First-principles data

With HSE06, we obtain for Ag3Au2Ga5O10 (R3m, No. 160) a computed VBM–CBM gap of 0.75 eV.
Calculations on K5NiSi2O8 (Cc, No. 9) with r2SCAN+U yield a computed VBM–CBM gap of 1.95 eV.